wurtzite beryllia, defect pair of a substitutional B impurity at the Be site and a H interstitial, charge state 0, Cs symmetry by DFT (r2SCAN) -> d(H–B) at the defect 1.141 Å, total magnetic moment (spin contribution) 0 Bohr magnetons
cubic boron nitride, defect pair of a substitutional Mg impurity at the B site and a H interstitial, charge state -2, Cs symmetry by RPBE at r2SCAN's lattice -> d(H–B) at the defect 1.185 Å